Computed values

| crystal | space group | theory | result |
|---|---|---|---|
| HfZrPt2AlBi | I-4 | HSE | calculated band gap E_g 1.23 eV |
| MgAuSb | F-43m | GGA-PBEsol | electronic density of states near the Fermi level (within about 0.2 eV) 0.182 states/eV per atom; Fermi-surface average of v_F 7.055 10⁵ m/s |
| Tl2LiAlH6 | Fm-3m | r²SCAN | calculated band gap E_g 1.60 eV |
| Sr2CaTi3O9 | Pm | r²SCAN | calculated direct band gap 2.616 eV |